| Formula | Space group | Functional | Result |
|---|---|---|---|
| K2Ag2HfS4 | C222 | r2SCAN+rVV10 | b-axis electron effective mass 0.39 m₀; conduction-band effective mass along a 0.40 m₀; electron effective mass along c 0.47 m₀ |
| Mg3HfTi2N6 | C2/m | r2SCAN | b-axis electron effective mass 0.39 m₀; me* at 17° from the (100) plane normal 0.45 m₀; effective mass of electrons at an angle of 17° to the crystallographic c axis 0.64 m₀ |
| Cs2S5 (dicesium pentasulfide) | P212121 | r2SCAN+rVV10 | electron effective mass along c 1.2 m₀; conduction-band effective mass along a 2.1 m₀; b-axis electron effective mass 2.8 m₀ |
| RbCrCl3 | C2/c | r2SCAN+U+rVV10 | b-axis electron effective mass 3.5 m₀; conduction-band effective mass along a 5.3 m₀ |
| C28H18Cl6 | P-1 | r2SCAN+rVV10 | effective mass of electrons at an angle of 17° to the crystallographic a axis 2.2 m₀; conduction-band effective mass at 13° from [1−10] 5.6 m₀; electron effective mass me* at 10° from the (001) normal 19 m₀ |
| Ba8Bi4O17 | I4mm | r2SCAN | ab-plane effective electron mass 0.41 m₀ |
| K2VS3 | P-1 | r2SCAN+rVV10 | conduction-band effective mass at 21° from [10−1] 1.8 m₀; electron effective mass me* (18° off the b-axis) 4.6 m₀; conduction-band effective mass at 27° from [1−11] 11 m₀ |
| Ba3In4O9 | R32 | r2SCAN | ab-plane effective electron mass 0.30 m₀; electron effective mass along c 0.26 m₀ |
| TlPb2YCl8 | P2/m | r2SCAN+rVV10 | b-axis electron effective mass 0.41 m₀; electron effective mass me* at 3° from the (001) normal 1.4 m₀; effective mass of electrons at an angle of 3° to the crystallographic a axis 4.4 m₀ |
| C8H20N4P2S2 | P21/c | r2SCAN+rVV10 | electron effective mass me* at 8° from the (001) normal 3.5 m₀; effective mass of electrons at an angle of 8° to the crystallographic a axis 6.1 m₀; b-axis electron effective mass 46 m₀ |
| CsMgPuSe3 | Cmcm | r2SCAN+rVV10 | electron effective mass along c 5.4 m₀ |
| Ba2Zn(PO4)2 | C2/m | r2SCAN | b-axis electron effective mass 0.47 m₀; conduction-band effective mass at 29° from [101] 0.64 m₀; conduction-band effective mass at 3° from [10−1] 0.75 m₀ |
| Rb3NdTb2S6 | C2/m | r2SCAN+rVV10 | b-axis electron effective mass 0.50 m₀; conduction-band effective mass along a 0.50 m₀; conduction-band effective mass normal to the (001) plane 0.69 m₀ |
| LiAgTiF6 | P-31c | r2SCAN | ab-plane effective electron mass 31 m₀; electron effective mass along c 13 m₀ |
| AgCuFe2O4 | P-6m2 | r2SCAN+U | ab-plane effective electron mass 2.2 m₀ |
| Ba3GeO4 | Pmn21 | r2SCAN | conduction-band effective mass along a 0.77 m₀; b-axis electron effective mass 2.0 m₀; electron effective mass along c 2.0 m₀ |
| Ac2CuAlO6 | P4/mmm | r2SCAN | ab-plane effective electron mass 3.6 m₀; electron effective mass along c 0.93 m₀ |
| C32H30Cl4N4O4 | P-1 | r2SCAN+rVV10 | effective mass of electrons at an angle of 8° to the crystallographic a axis 1.6 m₀; electron effective mass me* (9° off the b-axis) 6.4 m₀ |
| Ti3VO8 | C222 | r2SCAN+U | electron effective mass along c 3.3 m₀; b-axis electron effective mass 6.8 m₀; conduction-band effective mass along a 18 m₀ |
| FrLiNd2O4 | Cmcm | r2SCAN | conduction-band effective mass along a 0.34 m₀; b-axis electron effective mass 1.0 m₀; electron effective mass along c 1.2 m₀ |
| Ca2Mn(AsO4)2·2H2O | P21/c | r2SCAN+U | conduction-band effective mass at 11° from [101] 0.46 m₀; conduction-band effective mass at 9° from [10−1] 0.48 m₀; b-axis electron effective mass 0.49 m₀ |
| NaInSiS4 | Cmcm | r2SCAN | electron effective mass along c 0.17 m₀; b-axis electron effective mass 0.69 m₀; conduction-band effective mass along a 0.79 m₀ |
| Mn3Ti(PO4)4 | Pm | r2SCAN+U | b-axis electron effective mass 0.86 m₀; me* along [10−1] 2.3 m₀; effective mass of electrons at an angle of 27° to the crystallographic a axis 8.3 m₀ |
| patrónite (vanadium tetrasulphide) | - | r2SCAN+rVV10 | electron effective mass along c 1.9 m₀; b-axis electron effective mass 14 m₀; electron effective mass perpendicular to the bc plane 22 m₀ |
| AsOF | Pna21 | r2SCAN+rVV10 | conduction-band effective mass along a 1.3 m₀; b-axis electron effective mass 1.6 m₀; electron effective mass along c 1.7 m₀ |
| C15H11NO2S | P-1 | r2SCAN+rVV10 | conduction-band effective mass at 8° from [1−10] 4.6 m₀; conduction-band effective mass at 17° from [110] 9.3 m₀ |
| SrP5 | P21 | r2SCAN | b-axis electron effective mass 0.37 m₀; me* at 8° from the (100) plane normal 0.77 m₀; effective mass of electrons at an angle of 8° to the crystallographic c axis 1.1 m₀ |
| CsYIn2Br6 | R3 | r2SCAN+rVV10 | ab-plane effective electron mass 1.3 m₀; electron effective mass along c 1.1 m₀ |
| C17H14O7 | P-1 | r2SCAN+rVV10 | effective mass of electrons at an angle of 19° to the crystallographic a axis 4.6 m₀; conduction-band effective mass at 6° from [101] 13 m₀ |
| Ca3Cr3(PO4)4 | P-1 | r2SCAN+U | effective mass of electrons at an angle of 5° to the crystallographic c axis 16 m₀ |
| C8H4Br3N | P21/c | r2SCAN+rVV10 | b-axis electron effective mass 1.8 m₀ |
| Li4RhGeO6 | C2 | r2SCAN | b-axis electron effective mass 12 m₀; conduction-band effective mass along a 12 m₀ |